Computed values

formula	system	functional	remark	mean energy of the minority-spin Mo d level in the conduction band (above the valence band edge) [eV]	bottom of the minority-spin Mo d level in the conduction band (above the valence band edge) [eV]	top of the minority-spin Mo d level in the conduction band (above the valence band edge) [eV]	filling of the minority-spin Mo d level in the conduction band [%]	share on Mo of the minority-spin Mo d level in the conduction band [%]
heavily Mo-doped In$_2$O$_3$ (Ia-3) with 1.56% substitution on the In sublattice (4.8×10²⁰ cm⁻³)	periodic array of neutral dopants, site beside 6 O, at the undoped r2SCAN lattice, site symmetry -3, no spin-orbit coupling	LAK on r2SCAN geometries	not checked against measurements; another form is close in energy, and other methods may prefer it; dopant states pin the Fermi level, so the carrier count is an estimate	5.25	5.01	5.50	0.0	49